DFT results

amorphous InGaZnO4 (cooled at 270 K/ps), O atom (bonded to 1 Ga and 3 Zn at 1.90 to 2.16 Å), defect-free, quenched sample 1; HSE06 on r2SCAN geometries (remark: such values missed their lab check; a learned potential made the glass); ¹⁷O NMR quadrupolar coupling parameter C_Q -4.57 MHz
amorphous Ga2O3, O atom (bonded to 3 Ga; 3.56 Å from the defect) (the lower in coupling of 2 such) at an O vacancy holding two H (charge 0; as two H on metals; the missing O was bonded to 3 Ga; nearest metals Ga at 1.8 Å, Ga at 1.8 Å, Ga at 2.5 Å, Ga at 3.1 Å and Ga at 3.5 Å); r2SCAN meta-GGA (remark: such values missed their lab check; a learned potential made the glass); ¹⁷O NMR quadrupolar coupling parameter C_Q 4.39 MHz; EFG tensor asymmetry 0.49
amorphous multicomponent oxide with In, Ga and Zn cations in a mole ratio of 5:1:3, O atom (bonded to 2 In and 2 Zn; 3.00 Å from the defect) at an O vacancy holding one H (charge -1; as H on metal; the missing O was bonded to 1 Ga and 2 Zn; nearest metals Zn at 2.0 Å, Zn at 2.0 Å, Ga at 2.1 Å, In at 2.6 Å and Ga at 3.3 Å); r2SCAN meta-GGA (remark: such values missed their lab check; a learned potential made the glass; metals trap two of the electrons, and in HSE06 such forms are almost never as stable as charge +1); ¹⁷O NMR quadrupolar coupling parameter C_Q 2.51 MHz; EFG tensor asymmetry 0.52
amorphous In-Ga-Zn oxide (In:Ga:Zn = 1:1:4), O atom (bonded to 4 Zn; 2.08 Å from the defect) at interstitial H (charge +1; as a hydroxyl; nearest metals Zn at 2.3 Å, Zn at 2.4 Å, Zn at 2.5 Å, Zn at 2.6 Å and In at 2.7 Å); r2SCAN meta-GGA (remark: such values missed their lab check; a learned potential made the glass); ¹⁷O NMR quadrupolar coupling parameter C_Q 1.93 MHz; EFG tensor asymmetry 0.86
amorphous multicomponent oxide with In, Ga and Zn cations in a mole ratio of 5:1:6, O atom (bonded to 2 In and 1 Ga at 1.84 to 2.36 Å), melt-quench model no. 3, without defects; r2SCAN meta-GGA (remark: such values missed their lab check; a learned potential made the glass); ¹⁷O NMR quadrupolar coupling parameter C_Q 4.72 MHz; EFG tensor asymmetry 0.10